First-principles data

DFT-PBE gives a neutral vanadium-on-antimony antisite in rhombohedral SbVC$_{2}$ (R3m) (28-atom supercell, referenced to the pure elements) a formation energy of -0.82 eV. optB86b-vdW predicts that a 2D form of monoclinic BiSbTe$_{3}$ (P2$_{1}$/m) (2 monolayers) has a calculated band gap of 0.46 eV. PBE+D3(BJ) predicts that the corundum-type indium oxide (0001) surface (R-3c) (4.9 Å slab) (remark: doubtful: it includes the strain energy of another functional's geometry) has a surface energy of 1.39 J/m². DFT-r2SCAN gives a (001) slab of intermetallic Ag$_{2}$CuAl$_{2}$ (film thickness ca. 9 Å, Miller indices {110} referred to the underlying tetragonal lattice) a work function of 4.20 eV. optB86b-vdW gives a sheet of SnBiInTe4 (R3m) (1 layer) a calculated band gap of 0.28 eV. DFT-PBEsol gives the β-tin (110) surface (I4$_{1}$/amd) (6.2 Å slab) a surface energy of 0.74 J/m². When Sn (I41/amd) is measured, the mean surface energy is 0.685 J/m² (in Sn vapour, wire stretching). DFT-PBEsol predicts that a 2D form of ordered TaTe$_{1.5}$S$_{0.5}$ (remark: doubtful: the cell and its end members may not have kept one structure) has an energy of mixing from TaS2 and TaTe2 as such sheets of -12.66 meV/atom. DFT-PBE gives the (010) facet of orthorhombic indium aluminum phosphide (InAl$_{2}$P$_{3}$) (Imm2) (5.9 Å slab) an ionization potential of 5.55 eV. DFT-PBEsol gives the (010) surface of orthorhombic ZnSiN2 (Pna21) (9.4 Å film) a surface energy of 2.19 J/m². PET-OMAD-S (machine-learned potential) predicts that monoclinic Ga$_{2}$AlIn$_{3}$P$_{3}$As$_{3}$ (Cm) has a shear modulus (Hill average) of 30.50 GPa, a Young's modulus (Hill average) of 78.96 GPa, a highest zone-centre vibration of the computed cell of 356.9 cm⁻¹ and an energy of mixing from InAlPAs and InGaPAs in the R3m structure of 1.044 meV/atom. HSE06@PBE predicts that the (110) facet of orthorhombic tin platinum selenide (SnPtSe$_{4}$) (Imma) (10.9 Å slab) has an electron affinity of 5.12 eV. DFT-PBE predicts that orthorhombic magnesium zinc oxide (Mg$_{2}$ZnO$_{3}$) (Pmmm) has a calculated widest gap near the Fermi level of 2.345 eV and a calculated gap between filled and empty levels of 2.345 eV.